Q: What does r²SCAN give for MnCuAlSn in P4mm?
A: The magnetic moment per atom is 0.00 μB/atom.

Task: estimate the r²SCAN+D3(BJ) result for Al3B5N8 in P3m1 (at 2 GPa).
Answer: length of lattice vector a 2.616 angstrom, c lattice constant 26.00 angstrom, ρ 2.663 g/cc, average nearest-neighbor distance 1.622 angstrom, shortest Al–neighbor distance in the first coordination shell 1.653 angstrom and maximum first-shell bond length around aluminum 2.026 angstrom

Q: What does SevenNet-l3i5 (machine-learned potential) give for GdRuNiSi2 in I-4m2?
A: The elastic stiffness c44 is 56.41 GPa.

Task: estimate the RPBE+D3 result for RbHg2BO3F2 in R32.
Answer: calculated minimum vertical band gap 1.764 eV

Q: What does PET-OMat-S (machine-learned potential) give for Sc4Y3N7 in Cm?
A: The V/N is 13.0 Å³ per atom.

Q: What does GGA-PBEsol give for VRe3 in Cmmm?
A: The ρ is 17.80 g/cc, the average nearest-neighbor distance is 2.587 angstrom, the length of lattice vector a is 3.021 angstrom, the cell parameter along the b axis is 4.380 angstrom, the c lattice constant is 8.595 angstrom and the mean distance between the Re site and its first-shell neighbors is 2.787 angstrom.

Q: What does GGA-PBEsol give for a two-dimensional crystal of antimony tritelluride (Sb2Te3) (biaxially strained in plane by +3%)?
A: The calculated E_gap is 0.39 eV.

Q: What does optB88-vdW give for tantalum(V) oxide (Ta2O5) in Pmm2 (uniaxial strain ε = +3% along [010])?
A: The calculated E_gap is 1.92 eV.
Experimentally, Ta2O5 (phase not stated) has a band gap of 4.0 eV (n-type).

Q: What does GGA-PBE give for Cu4BN2Cl in P4/mmm?
A: The heat of formation is 0.19 eV atom⁻¹.

Task: estimate the GGA-PBEsol result for InGaSb2 in P3m1.
Answer: V/N 31.6 Å³ per atom

Task: estimate the SevenNet-l3i5 (machine-learned potential) result for Mo3Re7 in P3m1.
Answer: V/N 15.5 Å³ per atom

Q: What does GGA-PBE give for SnGeBiSb3Te8 in Pm?
A: The V/N is 31.9 Å³ per atom.

Q: What does r²SCAN give for L12 PtNi3 in Pm-3m?
A: The magnetic moment per atom is 0.70 μB/atom.
Measurements on it find a saturation moment per atom of 0.38 μB (Cu3Au type (L1_2), ordered, annealed, ordered; extrapolated to 0 K).

Task: estimate the MACE-MPA-0 (machine-learned potential) result for Zn5S2SeTe2 in R3m.
Answer: VRH shear modulus G 21.85 GPa, E_Hill 57.01 GPa, elastic stiffness c11 80.11 GPa, elastic stiffness c12 32.78 GPa, elastic stiffness c13 27.43 GPa and elastic stiffness c33 103.1 GPa

Q: What does r²SCAN give for Li2ScAlO4 in P-3m1?
A: The frequency of the lowest Γ-point optical mode (negative values denote imaginary frequencies) is -190.8 cm^-1.

Task: estimate the rev-vdW-DF2 result for FeSbTe4 in P2/m.
Answer: mean distance between the antimony site and the 6 closest atoms 3.009 angstrom

Task: estimate the SevenNet-0+D3(BJ) (machine-learned potential) result for MgB2F8 in P-3m1.
Answer: frequency of the lowest Γ-point optical mode (negative values denote imaginary frequencies) 11.91 cm^-1

Task: estimate the PET-OMAD-S (machine-learned potential) result for WNbSi4 in Cmmm.
Answer: frequency of the lowest Γ-point optical mode (negative values denote imaginary frequencies) 175.9 cm^-1

Q: What does GGA-PBE give for fluorite zirconium oxide (at a pressure of 6 GPa)?
A: The me* is 0.80 mₑ.

Q: What does GGA-PBEsol give for NaAgO in P42/mmc?
A: The ρ is 5.558 g/cc and the average nearest-neighbor distance is 2.425 angstrom.

Task: estimate the PBEsol+D3(BJ) result for SnO in Pmn21 (-0.5% uniaxial strain along [001]) (remark: doubtful: it relaxed to a cell whose proportions differ from the given one's by over 8%).
Answer: frequency of the lowest Γ-point optical mode (negative values denote imaginary frequencies) 82.30 cm^-1

Task: estimate the PW91 result for K3SbTe4 in R3c (uniaxial strain ε = -0.8% along [11-20]).
Answer: me* 0.45 mₑ

Q: What does r²SCAN0 give for Sr2ZrTiO6 in Fm-3m?
A: The calculated minimum vertical band gap is 5.021 eV.

Task: estimate the GGA-PBE result for Ti3NbB4 in Pm (-3.6% (010) biaxial strain, out-of-plane dimension fixed).
Answer: average nearest-neighbor distance 2.064 angstrom, shortest Nb–neighbor distance in the first coordination shell 2.328 angstrom and maximum first-shell bond length around niobium 2.454 angstrom

Task: estimate the rVV10 result for SnGe3S4 in Pm (remark: doubtful: it includes the strain energy of another functional's geometry).
Answer: heat of formation -0.47 eV atom⁻¹

Task: estimate the r²SCAN result for KSbCrO3 in Imm2.
Answer: calculated E_gap 0.00 eV

Q: What does PET-OMAD-S (machine-learned potential) give for InGa5N6 in Cm?
A: The V/N is 12.0 Å³ per atom.

Q: What does PET-OMAD-S (machine-learned potential) give for K4P3Cl3 in Cm (remark: doubtful: it relaxed to a cell whose proportions differ from the given one's by over 8%; without LO-TO splitting)?
A: The highest phonon wavenumber at q = 0 (without LO–TO splitting) is 813 cm^-1.

Task: estimate the PET-OMAD-S (machine-learned potential) result for Ta3WS8 in Cmmm.
Answer: frequency of the lowest Γ-point optical mode (negative values denote imaginary frequencies) -65.06 cm^-1

Task: estimate the WC result for WZ gallium(III) arsenide.
Answer: calculated minimum vertical band gap 0.379 eV
Experiment gives GaAs (sphalerite, F-43m) a band gap of 1.42 eV (298 K).

Task: estimate the PBE+U result for HoGdOs in Pnma.
Answer: heat of formation -0.17 eV atom⁻¹

Task: estimate the HSE result for hexagonal diamond Si in P63/mmc (+4.5% biaxial strain in the (0001) plane).
Answer: calculated minimum vertical band gap 0.860 eV
Experimentally, unstrained Si (Fd-3m) has a smallest direct gap of 3.48 eV.